Simulation summary

Task: estimate the PBE0-D3(BJ)//ωB97M-V result for the gas-phase reaction Hf(OMe)3(OEt) → HfH(OMe)3 + MeCHO (remark: not checked against measurements; the saddle lies below the separated products).
Answer: activation enthalpy at 298 K (one step) 202.7 kJ/mol

Q: What does transition-state theory on ωB97M-V//r2SCAN+rVV10 give for the reaction O-H* + butanal → O-(butanal·H)* on amorphous SiO2 with 4.1 OH per nm² (1.45 nm² cell, gas at 10 Pa) (remark: r2SCAN+rVV10 missed its lab check on sticking probabilities; one patch of a glass that a learned potential made; the slab has a lower form)?
A: The Arrhenius activation energy of the reaction from the adsorbed state (250 °C) is 1.35 eV, the log10 of the rate constant of the reaction from the adsorbed state in s⁻¹ (250 °C) is -0.6, the log10 of the reverse rate constant in s⁻¹ (250 °C) is 4.8 and the log10 of the forward rate per site in s⁻¹, ignoring the reverse reaction (250 °C) is -3.8.

Task: estimate the scalar-relativistic LDA result for an isolated neutral Ar–Cd atom pair (vs. Ecm, classical scattering on the repulsive part of V(r), lowest state found) (remark: not checked against measurements).
Answer: momentum-transfer cross section (at 100 eV) 4.19 Å², momentum-transfer cross section (at 300 eV) 2.49 Å² and momentum-transfer cross section (at 1000 eV) 1.34 Å²

Q: What does r2SCAN-D4//ωB97X-D3(BJ) give for gaseous WI (name: tungsten monoiodide) (remark: not checked against measurements; includes a large, rough spin-orbit shift; a ground state's spin is unsure)?
A: The adiabatic electron affinity is 1.41 eV.

Task: estimate the B2GP-PLYP-D3(BJ)//ωB97X-D3(BJ) result for the gas-phase dissociation SeI4 → SeI3 + I (remark: not checked against measurements).
Answer: bond dissociation energy at 0 K 0.70 eV

Q: What does PBE0-D3(BJ) give for gaseous IrHF5?
A: The dipole moment is 1.94 D, the HOMO energy is -10.87 eV, the calculated HOMO-LUMO gap is 3.97 eV, the zero-point energy is 52.1 kJ/mol, the standard entropy at 298 K is 364 J/(mol K) and the harmonic wavenumber of the strongest infrared band is 702 cm-1.

Q: What does LAK on r2SCAN geometries give for an O atom (bonded to 1 In, 1 Ga and 2 Zn; 2.82 Å from the defect) at an O vacancy (charge +2; the missing O was bonded to 2 In and 2 Ga; nearest metals Ga at 2.2 Å, In at 2.3 Å, Ga at 2.3 Å, In at 2.7 Å and Zn at 3.0 Å) in amorphous InGaZnO4 (remark: such values missed their lab check; a learned potential made the glass; includes a lasting rearrangement of the glass)?
A: The quadrupole coupling C_Q of ¹⁷O is 2.12 MHz.

Q: What does RPBE//rev-vdW-DF2 give for SiCl3F(ads) → SiCl2F(ads) + Cl(ads) on Si-terminated tetragonal MoSi2(112)?
A: The energy of the transition state relative to the gas-phase reactant is 0.97 eV.